First-principles data

crystal & system & theory & remark & static permittivity perpendicular to c (at fixed strain) & static permittivity along c (at fixed strain) \\
\hline
wurtzite GaN alloyed with Lu at 33.3% of the cation sites & (0001) film, -3% epitaxial strain, one Ga32Lu16N48 SQS supercell & r2SCAN+rVV10 & not checked against measurements & 10.09 & 11.60 \\